{"compound": "monoclinic HfO2", "space_group": "P21/c", "system": "F on O's site next to interstitial N, charge +1, spin 1/2, on the O site with 3 Hf at a mean 2.08 Å, about C1 symmetry, nucleus: Hf with 7 O at 2.04 to 2.31 Å and 1 N at 2.78 Å, 2.78 Å from the atom with the most spin", "method": "HSE", "remark": "this charge is never the stable one; the isotropic part lacks core polarization", "isotropic hyperfine coupling constant of ¹⁷⁷Hf [MHz]": -3.53, "¹⁷⁷Hf anisotropic hyperfine parameter b (A∥ = a + 2b) [MHz]": 0.62}